Calculated properties

Q: What does HSEsol give for SrAl2As2 (R-3m, #166)?
A: The calculated minimum direct band gap is 1.134 eV.

Task: estimate the HSE06 result for RbAgC2 (P42/mmc) (on the lattice of CsAgC2).
Answer: calculated minimum direct band gap 3.656 eV

Task: estimate the HSE06 result for CdSn3S4 (R-3m) (on the lattice of CdSn3Se4).
Answer: calculated minimum direct band gap 0.608 eV

Task: estimate the DD-r2SCANH result for GaAl4N5 (I4/m) (-4.5% uniaxial strain along [100]).
Answer: calculated minimum direct band gap 6.173 eV

Q: What does evGW@r2SCAN give for Cs2Ag2HfS4 (C222) (on the lattice of Cs2Na2HfS4)?
A: The calculated minimum direct band gap is 4.250 eV.

Q: What does PBEsol give for InGa5P6 (Pmm2)?
A: The calculated minimum direct band gap is 1.373 eV.

Task: estimate the PBEsol result for Rb2MgIBr3 (Immm, #71).
Answer: calculated minimum direct band gap 3.636 eV

Task: estimate the GW (G0W0@HSE06) result for Sc6WO12 (R-3, #148).
Answer: calculated minimum direct band gap 5.361 eV